Calculated properties

When SiMe3(NHSiMe3) adsorbed on dried amorphous SiO2, with strained, exposed Si and 1.4 free OH per nm² (associative (non-dissociative) adsorption at 0.69 nm⁻²) is calculated with r2SCAN+rVV10 (remark: one small patch, and a learned potential made the glass; the surface is metastable, as it has a lower form), the deformation energy of the surface is 1.28 eV, the deformation energy of the adsorbate is 0.60 eV, the interaction energy of the deformed adsorbate and surface is -3.61 eV and the nonlocal dispersion term of the adsorption energy is -0.61 eV. We ran B3LYP-D4/C-PCM on the second transition state in the aqueous cleavage of the Si-Br bond of Si(SiH3)3-Br (a cluster model of silicon after a halogen's etch) by water (helped by H3PO4) (3 further explicit waters, etchant at 1 mol/L, associative path; at this point: Si-Br breaks and 2 H transfers) and found that its Si-Br distance (bond to the leaving group) is 3.061 Å and its magnitude of the imaginary frequency is 589 cm-1. When an F atom (in C2F3O2; bonded to C; one of 3 alike) of reacted CF3COOH (split into C2F3O2 (on Ir) and H (on O)) on (111) surface of iridium with 25% of its fcc hollows occupied by oxygen in a 2×2 superstructure (adsorbed at an areal density of 0.98/nm²) is calculated with RPBE ΔSCF on r2SCAN+rVV10 geometries (remark: its lab check passed, but had no case like this; other products may be lower), the core-level F 1s binding energy (from the Fermi level, calibrated to one measured line) is 687.54 eV. When Ca-substituted perovskite BaZrO3 (2 Ca on Ba sites per 8 formula units) (one SQS supercell at zero stress, Pmm2 symmetry, apc ≤ bpc ≤ cpc) is calculated with DFT (LDA) (remark: not checked against measurements), the lattice constant a is 4.098 Å, the lattice constant b is 4.105 Å, the lattice constant c is 4.118 Å and the volume per formula unit is 69.28 Å³.